4H-carborundum (space group P63mc), Fe at the Si position, 4H polytype, charge +2, spin 1, on the hexagonal site of Si, about C3v symmetry, nucleus: C with 1 Fe at 1.91 Å and 3 Si at 1.92 to 1.93 Å, 1.91 Å from the atom with the most spin
functional: r2SCAN on HSE06 geometries
remark: may be spin-contaminated; in a test radical the isotropic part was over 25% off the all-electron value
A_iso(¹³C): -7.76 MHz
¹³C anisotropic hyperfine parameter b (A∥ = a + 2b): -3.60 MHz